formula  space group  case  functional  remark  surface energy σ [J m-2]
Ni3Ti2Si4(110) surface  Cmce, orthorhombic  9.4 Å film  PET-OMat-S (machine-learned potential)  -  1.81
K2NiF4-type strontium orthotitanate(001) surface  -  12.5 Å film  PBEsol+U  doubtful: it includes the strain energy of another functional's geometry  0.73
InBiS3(001) surface  Pnma, orthorhombic  13.0 Å film  hybrid DFT (HSE06)  -  0.08
iridium(III) sulfide(010) surface  Pbcn, orthorhombic  6.0 Å film  hybrid DFT (HSE06)  doubtful: it includes the strain energy of another functional's geometry  1.48
ZnPt2LaSi(100) surface  P4/nmm, tetragonal  8.4 Å film  rev-vdW-DF2  doubtful: it includes the strain energy of another functional's geometry  1.31
Ag2TlAsS4  I222  (100) surface, 10.0 Å film  WC  doubtful: it includes the strain energy of another functional's geometry  0.23
GaIn2PSb2(11-20) surface  P3m1, trigonal  8.7 Å film  MACE-MPA-0 (machine-learned potential)  -  0.40
HoTlSe2  R-3m  (11-20) surface, 4.1 Å film  DFT-PBEsol  -  0.49